Calculated properties

| compound | symmetry | case | method | remark | Voronoi atomic spin population ρ [electrons] |
|---|---|---|---|---|---|
| 4H-silicon carbide | - | Si<sub>C</sub>-F<sub>C</sub>, 4H polytype, charge 0, spin 1/2, on the quasi-cubic site of C and the quasi-cubic site of C, about C1 symmetry, nucleus: Si with 3 C at 1.86 to 1.88 Å, with the most spin | DD-PBE0 on HSE06 geometries | - | 0.397 |
| hafnium dioxide (HfO<sub>2</sub>) | Pca2<sub>1</sub> | Ta<sub>Hf</sub>-Si<sub>Hf</sub>, charge -2, spin 1/2, about C1 symmetry, nucleus: Hf with 7 O at 2.03 to 2.25 Å, 3.48 Å from the atom with the most spin | PBEsol on HSE06 geometries | the electron may be partly the host's own | 0.003 |